First-principles data

HSE06+D3(BJ) predicts that a F dopant on a S site in 1T-VS2 (doped with 5.56% fluorine) (remark: doubtful: the cells may differ in a second way, such as a distortion that only some of them made, so their differences needn't come from the stated change) has a net spin magnetisation per cell of 10 μB and a largest local spin magnetic moment μ_spin of 1.528 μB.
r2SCAN meta-GGA predicts that a (10-11) slab of Ni2 Ru5 (space group R-3m) (t_film = 11.4 Å) has an E_surf of 2.65 J/m2.
HSE06 hybrid DFT gives YMnAu4 (space group P4/mmm) a calculated band gap Eg of 0.00 eV.
HSE06 hybrid DFT predicts that a N dopant on an O site (next to 3 Ge) in Ge1 O4 Ti1 (space group Pmmm) (doped with 3.12% nitrogen) has a calculated widest gap in the density of states around EF of 3.138 eV, a calculated energy gap between occupied and unoccupied states of 3.138 eV, a net spin magnetisation per cell of 1 μB and a largest local spin magnetic moment μ_spin of 0.751 μB.
HSE06 hybrid DFT predicts that a (100) slab of B1 Ca1 N1 Ru1 (space group P4/nmm) (t_film = 5.4 Å) (remark: doubtful: it includes the strain energy of another functional's geometry) has an E_surf of 1.65 J/m2.
r2SCAN meta-GGA predicts that a Ni dopant on a Cr site in Cr1 V7 (space group I4/mmm) (1 out of 4) has an average DOS within approximately ±0.4 eV of the Fermi level of 1.346 states/eV per atom.
r2SCAN+SOC gives a N dopant on a C site in a sheet of C1 Nb2 Se2 (1 out of 9) a WF of 5.15 eV.
HSE06 hybrid DFT predicts that a (100)-oriented slab of Al1 Bi1 O3 (thickness ≈ 8 Å, indices referred to the ordered cell, Sc substituted for the outermost Bi) has an E_vac − E_VBM of 6.63 eV.